1. C14H11NO (P21): r2SCAN+rVV10 average Bader volume per C atom 10.9 Å³, average Bader volume per H atom 6.4 Å³, average Bader volume per O atom 17.2 Å³, average Bader volume per N atom 17.1 Å³
2. TiTa2C3 (Immm): DFT (r2SCAN) average Bader volume per Ti atom 7.9 Å³, average Bader volume per Ta atom 10.6 Å³, average Bader volume per C atom 11.9 Å³
3. antifluorite Rb2S (Fm-3m): r2SCAN+rVV10 average Bader volume per Rb atom 30.6 Å³, average Bader volume per S atom 45.5 Å³
4. europium osmium oxide (Eu3Os2O10) (C2/m): DFT (r2SCAN) average Bader volume per Eu atom 15.3 Å³, average Bader volume per Os atom 9.6 Å³, average Bader volume per O atom 12.2 Å³
5. YAg2SbS4 (P2/m): DFT (r2SCAN) average Bader volume per Ag atom 18.9 Å³, average Bader volume per Y atom 14.4 Å³, average Bader volume per Sb atom 19.8 Å³, average Bader volume per S atom 24.8 Å³
6. intermetallic Mg5Sn2 (Ibam): DFT (r2SCAN) average Bader volume per Mg atom 9.3 Å³, average Bader volume per Sn atom 57.5 Å³
7. lithium gallium molybdenum oxide (LiGaMo2O8) (P-1): DFT (r2SCAN) average Bader volume per Li atom 3.4 Å³, average Bader volume per Ga atom 6.8 Å³, average Bader volume per Mo atom 10.4 Å³, average Bader volume per O atom 15.6 Å³
8. high-temperature trithallium lead pentabromide: r2SCAN+rVV10 average Bader volume per Tl atom 30.2 Å³, average Bader volume per Pb atom 24.8 Å³, average Bader volume per Br atom 34.8 Å³
9. cobalt tantalum sulfide (Co2Ta9S6) (P-62m): DFT (r2SCAN) average Bader volume per Co atom 15.0 Å³, average Bader volume per Ta atom 14.7 Å³, average Bader volume per S atom 22.0 Å³
10. intermetallic Mg6RhIr (Pmm2): DFT (r2SCAN) average Bader volume per Mg atom 6.6 Å³, average Bader volume per Rh atom 47.5 Å³, average Bader volume per Ir atom 50.6 Å³
11. sodium yttrium gallium chloride (Na2YGaCl6) (R3): r2SCAN+rVV10 average Bader volume per Na atom 9.2 Å³, average Bader volume per Y atom 14.1 Å³, average Bader volume per Ga atom 24.0 Å³, average Bader volume per Cl atom 34.6 Å³
12. BaSn2O3 (Cmcm): DFT (r2SCAN) average Bader volume per Ba atom 25.9 Å³, average Bader volume per Sn atom 24.8 Å³, average Bader volume per O atom 16.5 Å³